First-principles data

monoclinic Zn$_{4}$MnTe$_{5}$ (Cm, no. 8) | r²SCAN+rVV10 | compression modulus: 50 GPa
monoclinic CaSnS$_{2}$ (P2$_{1}$/m, no. 11) | HSE06 | computed minimum direct band gap: 0.85 eV | computed band gap including spin-orbit coupling: 0.81 eV | computed minimum vertical band gap in the presence of SOC: 0.82 eV
Ca4Te3 (R-3m) | r²SCAN+rVV10 | real part of the dielectric function at 633 nm: 6.3 | ε$_{2}$ at 633 nm: 2.4
orthorhombic NaSr$_{2}$Cd$_{2}$Sb$_{3}$ (Pnma, no. 62) | r²SCAN+rVV10 shifted to the HSE06 gap | n (E ∥ a, λ = 589 nm): 4.23 | n$_{b}$(589 nm): 4.09 | n$_{c}$(589 nm): 4.16
monoclinic PdCuGa (C2/m, no. 12) | r²SCAN | σ$_{abs}$/V for a small spherical nanoparticle in water at λ = 400–700 nm: 25 μm²/μm³ | σ$_{abs}$/V for a small spherical nanoparticle in water at λ = 700–1350 nm: 4.8 μm²/μm³
orthorhombic Ca$_{3}$Pt$_{5}$Zn$_{6}$ (Pmmn, no. 59) | r²SCAN | DOS at the Fermi level (SOC included): 0.37 per eV per atom | cohesive energy including spin-orbit coupling: 3.64 eV per atom
orthorhombic CsGeF$_{5}$ (Imma, no. 74) | r²SCAN | F 2p orbital occupancy per atom: 5.6 | mean energy of the filled fluorine 2p states measured from the valence band edge: -1.71 eV
monoclinic C$_{8}$H$_{4}$Br$_{3}$N (P2$_{1}$/c, no. 14) | r²SCAN+rVV10 | average Bader charge of C: 0.09 e | average Bader charge of H: 0.20 e | average Bader charge of N: -1.33 e | average Bader charge of Br: -0.07 e
hexagonal Zr$_{3}$NiRh$_{2}$Al$_{3}$ (P$\bar{6}$2m, no. 189) | r²SCAN | Al 3p orbital occupancy per atom: 2.3 | barycentre of the filled part of the Al 3p band referenced to the Fermi energy: -2.94 eV
orthorhombic Rb$_{2}$MgH$_{3}$F (Immm, no. 71) | r²SCAN + SOC | spin splitting of the valence band: 0.00 meV | valence-band spin-splitting coefficient α: 0.00 eV Å | SOC-induced conduction-band spin splitting: 0.00 meV | conduction band spin splitting parameter α$_{c}$: 0.00 eV Å
trigonal CoU$_{2}$O$_{6}$ (P321, no. 150) | HSE06 | maximum magnitude of the atomic-sphere moment μ(Co): 2.63 Bohr magnetons | maximum magnitude of the atomic-sphere moment μ(U): 0.92 Bohr magnetons
Ba7Ti(BO3)6 (R-3) | r²SCAN | O 2p orbital occupancy per atom: 5.1 | mean energy of the filled oxygen 2p states measured from the valence band edge: -2.34 eV